Simulation summary

Crystal & Space group & System & Method & Remark & Result \\
\hline
hydroxylated α-Al2O3(0001), with 15.3 bridging OH per nm² & - & reaction O-H* + Si(nPr)Cl3 → O-Si(nPr)Cl2* + HCl (first ligand exchange), 1.37 nm² cell & RPBE//r2SCAN+rVV10 & r2SCAN+rVV10 missed its lab check on barriers & surface reaction barrier from the adsorbed reactant, E$_{act}$ 1.48 eV; E$_{TS}$ relative to separated reactants 1.81 eV; reverse barrier from an intermediate 0.86 eV; energetic span δE, max(E$_{j}$ − E$_{i}$) with state j after state i, desorption included 1.95 eV \\
NH adsorbed on the Si/Ti-terminated Ti$_{5}$Si$_{3}$(0001) surface & - & - & rev-vdW-DF2 & the program warned about an electronic state & Δφ on adsorption at 1.44 nm² per adsorbate -0.22 eV; highest harmonic wavenumber of the adsorbate 3298 cm-1 \\
InGaZnO$_{4}$ in the amorphous state & - & O atom (of a hydroxyl; neighbours Ga at 1.88 Å (which has 4 O), Zn at 2.10 Å (5 O), Zn at 2.23 Å (5 O); H at 0.973 Å; 0.97 Å from the defect) at interstitial H (charge +1; as a hydroxyl; nearest metals Ga at 2.4 Å, Zn at 2.5 Å, Zn at 2.7 Å, Zn at 2.8 Å and Ga at 2.9 Å) & LAK with a full core hole on r2SCAN geometries & such values missed their lab check; a learned potential made the glass; includes a lasting rearrangement of the glass & O K-edge NEXAFS onset shift referenced to the same atom without the defect 2.44 eV; O K-edge XANES centroid shift (same atom, with defect minus without) 0.66 eV \\
SiH$_{2}$Cl on Mo(110) & - & - & RPBE//rev-vdW-DF2 & the same calculation in rev-vdW-DF2 missed its lab check; some starts fell apart, so it may be short-lived & formation energy taking SiH$_{4}$(g), HCl(g) and H$_{2}$(g) as reference states -2.33 eV \\
gaseous Al(O2CH) & - & name: (formato)aluminium & ωB97M-V//ωB97X-D3(BJ) & not checked against measurements; the ion is at best metastable & adiabatic EA with rearrangement of the anion -0.04 eV; vertical detachment energy (VDE) of the structurally rearranged anion 0.37 eV \\
YAG (YAG) & Ia$\bar{3}$d & Hf-for-Y substitution & DD-RSH-CAM & spin-orbit coupling matters here, and is left out; less sure for a partly filled d or f shell; a lower state may be missing; the carriers may be the host's own; a charge may not be stable; the host's gap may be too wide; this method missed its lab check & (−/0) CTL above the VBM 7.63 eV; (−/0) CTL below the CBM 0.46 eV \\
TiH(NH)F adsorbed on N/Ti-terminated TiN(100) & - & - & rev-vdW-DF2 & - & d$_{min}$(Ti–N), adsorbate Ti to surface N 1.93 Å; nearest-neighbor distance from adsorbate Ti to surface Ti 2.83 Å; d$_{min}$(F–Ti), adsorbate F to surface Ti 2.29 Å; d$_{min}$(H–Ti), adsorbate H to surface Ti 1.94 Å; d$_{min}$(N–Ti), adsorbate N to surface Ti 2.16 Å; length of the Ti–F bond in the adsorbed state 1.92 Å \\
amorphous WO$_{3}$ with 4.1 OH/nm² (model of the native oxide on W) & - & reaction [C5H13O2Si]* + Ru(tmm)(CO)3 → [C5H13O2Si]Ru(tmm)(CO)2* + CO (Ru(tmm)(CO)3 = tricarbonyl(trimethylenemethane)ruthenium) at a full inhibitor layer of trimethoxy(propyl)silane (bound by Si(nPr)(OMe)3 + H* → SiC5H13O2* + CH4O; 2.0 per nm²), 1.46 nm² supercell & HSE06-D3(BJ)//r2SCAN+rVV10 & not checked against measurements; an unconfirmed saddle; one patch of a glass that a learned potential made & E$_{TS}$ relative to the separated reactants 1.49 eV; E$_{TS}$ − E$_{IS}$, with the adsorbed state as initial state (IS) 2.07 eV \\
surface reaction CH$_{3}$N* → CH$_{3}$* + N* on the Al-terminated γ-TiAl(110) surface & - & - & RPBE//rev-vdW-DF2 & - & E$_{a}$ from the adsorbed reactant 1.06 eV \\
bare W(110) & - & reaction SiH(NMe2)3 → Si(NMe2)3* + H* (SiH(NMe2)3 = tris(dimethylamino)silane) at a full inhibitor layer of butanethiol (bound by BuSH → C4H9* + S* + ½ H2; 2.7 per nm²), less one molecule per cell,, 1.48 nm² cell & optB88-vdW//r2SCAN+rVV10 & not checked against measurements; the inhibitors move aside, over an unknown barrier & ΔE, separated reactants → adsorbed products -1.93 eV \\
the aqueous reaction CH3COOH + Si(NH2)4 → Si(NH2)3(OC(O)(CH3)) + NH3 & - & undissociated molecules at 1 mol/L in pure water, no explicit solvent & ωB97M-V/SMD//B3LYP-D4 & checked against only a few measurements & ΔG$_{rxn}$ at 25 °C -38.4 kJ/mol; ΔE$_{elec}$ of reaction -38.3 kJ/mol \\
aqueous oxidation of the Ge-Ge bond of GeH3-GeH3 (a cluster model of germanium) by H2O2 & - & concerted oxidation with 3 additional explicit waters, etchant concentration 1 mol L⁻¹ & ωB97M-V/C-PCM//B3LYP-D4 & this method missed its lab check; the change with temperature is unreliable; B3LYP-D4 and ωB97M-V disagree, so the saddle may be misplaced; probably too high, as this functional overestimates saddles with a long O-O bond; ωB97M-V's barriers for Ge and SiGe are far above those from measured etch rates & per-bond log10 TST rate (rate in s⁻¹) for 1 M etchant at T = 80 °C -15.6 \\
formation of Mo(H$_{2}$O)(NH)* from Mo(NH$_{2}$)(OH)* on the Mo/N-terminated (001) surface of β-Mo$_{2}$N & - & - & RPBE//rev-vdW-DF2 & the program warned about an electronic state & E$_{a}$ from the adsorbed reactant 1.86 eV \\
hexagonal GaN (P63mc) with Ge substituting for 2.78% of the N atoms (1.2×10²¹ cm⁻³) & - & periodic dopants in charge state q = 0, undoped lattice parameters from r2SCAN, w/o SOC & LAK on r2SCAN geometries & not checked against measurements; one dopant per cell can't show mixed charge states & number of itinerant carriers in the host bands per dopant 0.00 \\
a free-standing (111) film of 5 cation layers cut from polar orthorhombic (Pca21) HfO2 & - & polar axis c, with 1 HCl taken up on each face per 45 Å² cell & one-shot HSE06 on r2SCAN+rVV10 orbitals and geometries & not checked against measurements; sensitive to the arrangement of H & Δ(E$_{vac}$ − E$_{VBM}$) relative to the bare film (bulk VBM, mean of the two faces) 0.65 eV \\
the gas-phase dissociation Ta(NMe2)5⁻ → Ta(NMe2)4⁻ + NMe2 & - & - & ωB97M-V//ωB97X-D3(BJ) & not checked against measurements; the ion is at best metastable & dissociation energy (T = 0 K) 3.05 eV \\
gaseous RhCl2(OH)⁺ & - & doublet, cation of: dichloro(hydroxo)rhodium & ωB97X-D3(BJ) & - & Hirshfeld charge of the rhodium atom 0.78 e; charge on each chlorine atom by Hirshfeld partitioning 0.07 e; hydroxo ligand Hirshfeld charge q(OH) 0.07 e; Hirshfeld spin population on the Rh atom 0.58; Hirshfeld spin density on each chlorine atom 0.15; Hirshfeld ρ$_{s}$(OH ligand) 0.11 \\
gas-phase dissociation BMeF⁺ → BF⁺ + CH3 & - & - & ωB97M-V//ωB97X-D3(BJ) & not checked against measurements & dissociation energy (T = 0 K) 6.36 eV \\
RhAl (rhodium aluminide) & Pm$\bar{3}$m & F at a vacancy trap on the Rh sublattice, F in 2-fold Al coordination & r2SCAN+rVV10 on rescaled r2SCAN geometries & not checked against measurements & binding energy of interstitial fluorine to the vacancy excluding ZPE (positive for attraction) 2.83 eV; E$_{b}$(F–vacancy) for interstitial F (positive = bound, incl. r²SCAN ZPE) 2.86 eV \\
ZrO2 & P42/nmc & Cu on Zr's site, with the pure elements as reservoirs & r2SCAN with HSE06 band edges & not checked against measurements & defect formation enthalpy with the Fermi energy at midgap 9.62 eV; favoured charge state with the Fermi energy at the middle of the band gap -2 e \\
near-interface trivalent silicon (two Si back bonds, one O back bond), SiO$_{2}$ on Si(001) & - & 1.2 Å into the Si from interface 1, total charge 0, reaction: Si• + H2O → Si-OH + H & HISS & one path at one site in one model; the released atom ends up bonded, not free; an end point may not be fully relaxed; the path dips below its start; not checked against measurements & energy difference between final and initial states, E$_{f}$ − E$_{i}$ -0.68 eV \\
hydrogen-terminated silicon (100)-(2×1) with one hydrogen atom at each end of every dimer & - & band of the bend of CH bonded to two C and Ru (mixed with the skeletal bend at CH bonded to two C and Ru; the 6th highest in wavenumber of 6 such; 5 modes per cell) at the reacting site after the step Si-H* + RuCp2 → Si-Ru(C5H5)* + CpH, cell area 1.2 nm² & rev-vdW-DF2 & the product may have lower forms & intensity-weighted average harmonic wavenumber 801 cm-1 \\
gaseous Cu(hfac)2(CO) & - & hfac: hexafluoroacetylacetonato & ωB97M-V//PBE0-D3(BJ) & - & ground-state 2S+1 2 \\
amorphous Ga2O3 & - & O atom (bonded to 4 Ga; 3.82 Å from the defect) at interstitial H (charge -1; as a hydroxyl; nearest metals Ga at 2.3 Å, Ga at 2.5 Å, Ga at 2.6 Å, Ga at 2.9 Å and Ga at 3.2 Å) & r2SCAN & not checked against measurements; a learned potential made the glass; metals trap two of the electrons, and in HSE06 such forms are almost never as stable as charge +1; includes a lasting rearrangement of the glass; without the cell's charged background, about 0.2 eV higher per unit of positive charge; with the core hole its sign may differ & initial-state ΔBE(O 1s) vs. the O mean in the defect-free film 0.40 eV; O 1s binding energy shift in the initial-state approximation, relative to the same atom without the defect -0.01 eV \\